Simulation summary

[r²SCAN+rVV10] bare tungsten(110), reaction [C5H7O2]* + Zr(NMe2)4 → NMe2* + [C5H7O2]Zr(NMe2)3* (Zr(NMe2)4 = tetrakis(dimethylamido)zirconium) at a full inhibitor layer of acetylacetone (enol) (bound by Hacac → C5H7O2* + ½ H2; 2.7 per nm²), supercell area of 1.48 nm²: TS bond length of the reacting Zr–O pair = 2.23 Å, TS bond length of the reacting Zr–N pair = 2.82 Å, TS bond length of the reacting N–W pair = 2.33 Å